zinc-blende GaAs (F-43m), Li migration by the interstitial mechanism, path: the lowest for long-range travel, charge +1 by r2SCAN meta-GGA -> migration barrier 0.52 eV
bixbyite indium(III) oxide, $\mathrm{Cu_{In}}$ center, 1×10²⁰ uncharged defects per cm³ on S$_{6}$ indium positions, spin state with 2S = 2 by r2SCAN + T-matrix and Boltzmann transport (remark: this method missed its lab check; leaves out scattering by the defect's spin or reorientation) -> lattice thermal conductivity at 300 K (with only the defect's mass change) 13.1 W/(m K), lattice thermal conductivity at 300 K (with only the defect's force-constant change) 13.0 W/(m K)
InGaZnO$_{4}$ (amorphous, quench rate = 270 K/ps), H atom (of a hydroxyl; nearest O at 0.978 and 2.33 Å; its O has Ga at 1.97 Å (which has 5 O), In at 2.22 Å (6 O), In at 2.48 Å (6 O)) at an O vacancy holding two H (charge +2; as one H on metal and a hydroxyl; the missing O was bonded to 2 In and 2 Zn; nearest metals Zn at 1.7 Å, Zn at 1.9 Å, In at 2.9 Å, In at 3.4 Å and Ga at 3.5 Å) by LAK on r2SCAN geometries (remark: such values missed their lab check, which had only other elements; a learned potential made the glass; includes a lasting rearrangement of the glass) -> quadrupole coupling C_Q of ²H 0.262 MHz, field-gradient asymmetry η 0.03
uncovered (0001) face of cobalt, Si atom (in C3H7ClSi; bonded to C and Cl, and to 2 Co of the surface) of reacted Si(nPr)Cl3 (split into C3H7ClSi (on Co) and 2 × Cl (on Co)), θ = 1.19 nm⁻² by r2SCAN ΔSCF on r2SCAN+rVV10 geometries (remark: its lab check passed, but had no case like this; other products may be lower) -> core-level Si 2p3/2 binding energy (from the Fermi level, calibrated to one measured line) 99.73 eV